Computed values

r2SCAN gives lithium diffusing interstitially in 3C-SiC (path: the lowest for long-range travel, charge +1) (remark: not checked against measurements) an activation barrier for hopping of 2.02 eV, a volume of migration, defined as +∂Em/∂p of 1.6 Å3, a ∂Em/∂ε_biax in the (001) plane, tensile strain positive of -31 meV/%, a min. dE_m/dε over orientations (uniaxial stress ∥ [110], tensile ε > 0) of -46 meV/% and a largest (most positive) strain coefficient of the migration energy among orientations, under uniaxial tension along [110] of 14 meV/%.

r2SCAN predicts that Si migration by the vacancy mechanism in Mo [Im-3m] (path: the lowest for long-range travel, on Mo's site, paired with a vacancy of Mo) has an activation barrier for hopping of 1.43 eV.

r2SCAN gives diffusion of the Si self-interstitial along the (101) twin boundary in C54 TiSi2 (lattice parameters labelled so that a < b < c) (remark: not checked against measurements; may depend on the cell's width) a migration energy along [-101] of 0.37 eV, a minimum migration barrier over directions, relative to the bulk value of 0.31 eV and a migration barrier in the easiest direction minus the bulk's, plus the segregation energy of 0.64 eV.

HSE06 predicts that Ge migration by the interstitial mechanism in CuAu-I ordered InGaAs2 [P-4m2] (an ordered alloy, path: the lowest for long-range travel within one plane, charge +2) (remark: not checked against measurements) has an activation barrier for hopping of 1.17 eV.

RPBE+D4 predicts that diffusion of the Ni self-interstitial in bulk Pnma NiSi (remark: the same calculation in r2SCAN missed its lab check; a path might leave an antisite behind) has a barrier to migration of 1.93 eV.

RPBE predicts that a surface Ca vacancy on R-3m CaSi2(10-11) with Ca/Si termination (without reconstruction, thermodynamically most stable termination) (remark: the same calculation in r2SCAN missed its lab check on pure metals' adatoms; a lower path may exist; uses lower magnetic states in which it wasn't relaxed; this ideal face wouldn't be stable in equilibrium) has an activation energy for migration across [010] of 2.14 eV and an E_f + Em, diffusion ⊥ [010], stoichiometric, 300 °C of 2.45 eV.

r2SCAN predicts that aluminum diffusing interstitially in diamond (C) (path: the lowest for long-range travel, charge +1) has an activation barrier for hopping of 0.49 eV.

RPBE on r2SCAN geometries gives vacancy-mediated molybdenum diffusion in WC [P-6m2] (substitutional on the W site, paired with V_W) (remark: not checked against measurements; activation energies built on it missed their lab check) an in-plane migration barrier, (001) plane of 3.84 eV, an Em (3D), upper bound of 3.86 eV and a maximum saddle-point energy of the dopant-moving jumps, with the lowest dopant–vacancy pair as zero of 3.58 eV.

PBEsol predicts that the Ta adatom on Al/Ta-terminated D022 Al3Ta(112) (unreconstructed surface) (remark: the same calculation in r2SCAN missed its lab check on pure metals' adatoms; its lowest form is Ta on Al's site plus Al adatom; a lower path may exist) has a migration energy along [11-1] of 2.12 eV, an Arrhenius activation energy for diffusion (formation + migration) in direction [11-1], stoichiometric material at 300 °C of 3.83 eV, a migration energy in the [11-1] direction referenced to the lowest metastable state on the path of 0.56 eV, an activation energy for migration across [11-1] of 2.13 eV, an E_f + Em, diffusion ⊥ [11-1], stoichiometric, 300 °C of 3.84 eV and a migration energy barrier Em across [11-1] with respect to the path's lowest metastable configuration of 0.49 eV.

RPBE on r2SCAN geometries gives gold diffusing interstitially in TaC [Fm-3m] (remark: not checked against measurements) a 3D migration barrier of 3.40 eV, an E_sol of Au at the highest saddle point (μ_Au = E_bulk) of 13.37 eV, an energy of the true interstitial relative to the lowest-energy configuration, in which it occupies a host site of 1.60 eV and a diffusion barrier between interstitial sites, excluding paths that rest on a host atom's site of 1.79 eV.

PBEsol predicts that interstitial La in Al2La [Fd-3m] (remark: the same calculation in r2SCAN missed its lab check on diffusion in compounds; its lowest form is La on Al's site plus Al interstitial; a lower path may exist) has an activation barrier for hopping of 1.35 eV, an activation energy for diffusion (formation + migration), stoichiometric crystal at 300 °C of 5.60 eV and an activation energy for migration, measured from the lowest-lying metastable configuration on the path of 0.13 eV.

RPBE predicts that the Hf-site vacancy at the Al/Hf-terminated surface of the CrB-type HfAl(001) slab (unreconstructed surface) (remark: the same calculation in r2SCAN missed its lab check on pure metals' adatoms; its lowest form is Al vacancy plus Al on Hf's site; this ideal face wouldn't be stable in equilibrium) has a migration energy along [100] of 1.53 eV, an Arrhenius activation energy for diffusion (formation + migration) in direction [100], stoichiometric material at 300 °C of 2.22 eV and a transition-state energy relative to the unreconstructed defect for migration along [100] of 1.22 eV.